DFT results

bare a-HfO₂ modified by 2:1 Cl-for-O replacement (0.8/nm²), recoil ejection of HfCl from the surface, kick along the outward normal to the group HfCl as a whole with ligands that it shared with its neighbours, which has 5 Hf-O and 1 Cl-Hf bonds to the surface and whose Hf lies 1.50 Å below the highest atom, 1.19 nm² cell at 0 K, one trajectory after a recoil of 20.46 eV, the departing fragment being the kicked atoms with any ligands that hung on them, less any that have broken away
functional: r2SCAN molecular dynamics
remark: a learned potential made the glass
kinetic energy of the departing fragment along the normal (at 13.7 fs): 18.21 eV
kinetic energy of the departing fragment along the normal (at 25.08 fs): 15.87 eV
kinetic energy of the departing fragment along the normal (at 39.47 fs): 13.37 eV
kinetic energy of the departing fragment along the normal (at 53.89 fs): 11.50 eV
kinetic energy of the departing fragment along the normal (at 69.73 fs): 9.86 eV
kinetic energy of the departing fragment along the normal (at 89.2 fs): 6.58 eV